When a calcium–vacancy defect pair (Ca_Al–Vac_O) in α-Al2O3 (minimum-energy configuration at every charge state) is calculated with DFT-HSE06 (remark: not checked against measurements), the formation energy relative to the unstrained crystal at -1.5% hydrostatic volume strain, charge +1, Fermi energy at the valence band edge is 228 meV, the formation energy relative to the unstrained crystal at +1.5% hydrostatic volume strain, charge +1, Fermi energy at the valence band edge is -234 meV, the strain-induced shift in formation energy under -2% in-plane biaxial strain on (001), q = +1, EF = E_VBM is 607 meV, the strain-induced shift in formation energy under +2% in-plane biaxial strain on (001), q = +1, EF = E_VBM is -482 meV, the E_form(ε = -1%) − E_form(ε = 0), uniaxial σ ∥ [100], q = +1, EF = EV, lowest-energy orientation is 52 meV and the E_form(ε = +1%) − E_form(ε = 0), uniaxial σ ∥ [100], q = +1, EF = EV, lowest-energy orientation is -121 meV. We ran DFT-HSE06 on a lutetium–copper defect pair (Lu_Hf–Cu_i) in monoclinic HfO2 in P21/c (minimum-energy configuration at every charge state) (remark: not checked against measurements) and found that its formation energy relative to the unstrained crystal at -1.5% hydrostatic volume strain, charge +2, Fermi energy at the valence band edge is 221 meV, its formation energy relative to the unstrained crystal at +1.5% hydrostatic volume strain, charge +2, Fermi energy at the valence band edge is -247 meV, its strain-induced shift in formation energy under -2% in-plane biaxial strain on (001), q = +2, EF = E_VBM is 414 meV, its strain-induced shift in formation energy under +2% in-plane biaxial strain on (001), q = +2, EF = E_VBM is -481 meV, its formation energy relative to the unstrained crystal at -1% strain under [100] uniaxial stress, charge +2, Fermi energy at the valence band edge is 94 meV and its formation energy relative to the unstrained crystal at +1% strain under [100] uniaxial stress, charge +2, Fermi energy at the valence band edge is -102 meV. When Ga on As's site next to O on As's site in zinc-blende GaAs in F-43m (in its lowest form at each charge) is calculated with DFT-HSE06 (remark: the spin is unsure), the formation energy relative to the unstrained crystal at -1.5% hydrostatic volume strain, charge +1, Fermi energy at the valence band edge is -45 meV, the formation energy relative to the unstrained crystal at +1.5% hydrostatic volume strain, charge +1, Fermi energy at the valence band edge is 31 meV, the ΔEf at -2% biaxial strain in the (001) plane, lowest-energy defect orientation, q = +1, EF = E_VBM is -111 meV and the E_form(ε = +1%) − E_form(ε = 0), uniaxial σ ∥ [110], q = +1, EF = EV, lowest-energy orientation is -30 meV. When Mg on Si's site next to vanadium (V, which isn't a vacancy) on Si's site in 4H-SiC in P63mc (in its lowest form at each charge) is calculated with DFT-HSE06 (remark: not checked against measurements), the formation energy relative to the unstrained crystal at -1.5% hydrostatic volume strain, charge -2, Fermi energy at the valence band edge is 260 meV, the formation energy relative to the unstrained crystal at +1.5% hydrostatic volume strain, charge -2, Fermi energy at the valence band edge is -257 meV, the strain-induced shift in formation energy under -2% in-plane biaxial strain on (001), q = -2, EF = E_VBM is 452 meV, the strain-induced shift in formation energy under +2% in-plane biaxial strain on (001), q = -2, EF = E_VBM is -851 meV, the E_form(ε = -1%) − E_form(ε = 0), uniaxial σ ∥ [100], q = -2, EF = EV, lowest-energy orientation is -52 meV and the E_form(ε = +1%) − E_form(ε = 0), uniaxial σ ∥ [100], q = -2, EF = EV, lowest-energy orientation is -226 meV. When an aluminum–fluorine defect pair (Al_Y–F_O) in cubic Y2O3 (minimum-energy configuration at every charge state) is calculated with DFT-HSE06 (remark: not checked against measurements), the formation energy relative to the unstrained crystal at -1.5% hydrostatic volume strain, charge -1, Fermi energy at the valence band edge is 25 meV, the formation energy relative to the unstrained crystal at +1.5% hydrostatic volume strain, charge -1, Fermi energy at the valence band edge is -34 meV, the ΔEf at -2% biaxial strain in the (001) plane, lowest-energy defect orientation, q = -1, EF = E_VBM is -52 meV, the ΔEf at +2% biaxial strain in the (001) plane, lowest-energy defect orientation, q = -1, EF = E_VBM is -139 meV, the E_form(ε = -1%) − E_form(ε = 0), uniaxial σ ∥ [110], q = -1, EF = EV, lowest-energy orientation is -70 meV and the E_form(ε = +1%) − E_form(ε = 0), uniaxial σ ∥ [110], q = -1, EF = EV, lowest-energy orientation is -82 meV. We ran DFT-HSE06 on a calcium–magnesium defect pair (Ca_La–Mg_Al) in rhombohedral perovskite AlLaO3 (minimum-energy configuration at every charge state) (remark: rough, as the host's stress is far from linear; the pair may not be bound; not checked against measurements) and found that its formation energy relative to the unstrained crystal at -1.5% hydrostatic volume strain, charge -2, Fermi energy at the valence band edge is 113 meV, its formation energy relative to the unstrained crystal at +1.5% hydrostatic volume strain, charge -2, Fermi energy at the valence band edge is -116 meV, its strain-induced shift in formation energy under +2% in-plane biaxial strain on (001), q = -2, EF = E_VBM is -441 meV, its E_form(ε = -1%) − E_form(ε = 0), uniaxial σ ∥ [100], q = -2, EF = EV, lowest-energy orientation is -128 meV and its E_form(ε = +1%) − E_form(ε = 0), uniaxial σ ∥ [100], q = -2, EF = EV, lowest-energy orientation is -94 meV. When a gallium–antimony defect pair (Ga_Ge–Sb_Ge) in diamond-cubic Ge in Fd-3m (minimum-energy configuration at every charge state) is calculated with DFT-HSE06, the hydrostatic strain-induced shift in formation energy for charge state q = 0 at ΔV/V = -1.5% is 81 meV, the hydrostatic strain-induced shift in formation energy for charge state q = 0 at ΔV/V = +1.5% is -79 meV, the change in defect formation energy at -2% biaxial strain in the (001) plane, most favorable orientation, charge state 0 is 140 meV, the change in defect formation energy at +2% biaxial strain in the (001) plane, most favorable orientation, charge state 0 is -138 meV, the formation energy at -1% strain under [110] uniaxial stress relative to the unstrained crystal, charge state 0, energetically most favourable orientation is 33 meV and the formation energy at +1% strain under [110] uniaxial stress relative to the unstrained crystal, charge state 0, energetically most favourable orientation is -35 meV. When a carbon–tin defect pair (C_Si–Sn_Si) in quartz (SiO2) in P3221 (minimum-energy configuration at every charge state) is calculated with DFT-HSE06 (remark: not checked against measurements), the hydrostatic strain-induced shift in formation energy for charge state q = 0 at ΔV/V = -1.5% is -58 meV, the hydrostatic strain-induced shift in formation energy for charge state q = 0 at ΔV/V = +1.5% is 65 meV, the ΔE_form (-2% biaxial strain, (001) plane, q = 0) is -130 meV, the ΔE_form (+2% biaxial strain, (001) plane, q = 0) is 157 meV, the formation energy at -1% strain under [100] uniaxial stress relative to the unstrained crystal, charge state 0, energetically most favourable orientation is -81 meV and the formation energy at +1% strain under [100] uniaxial stress relative to the unstrained crystal, charge state 0, energetically most favourable orientation is -7 meV.